Calculated properties

Crystal	Space group	System	Method	Remark	Result
h-BN	P63/mmc	interstitial H, at the measured lattice, charge 0, spin 1/2, about C3v symmetry	HSE06 hybrid DFT	this charge is never the stable one	net spin on all the B atoms 0.08 electrons; net spin on all the H atoms 0.44 electrons; net spin on all the N atoms 0.49 electrons
low quartz (O2Si)	-	B_Si, +1 charge state, S = 1, near-C2 symmetry	r2SCAN on HSE06 geometries	a lower, rearranged state exists; HSE06, which gave the structure, may spread the hole too far	net spin on all the B atoms -0.03 electrons; net spin on all the O atoms 2.06 electrons; net spin on all the Si atoms -0.03 electrons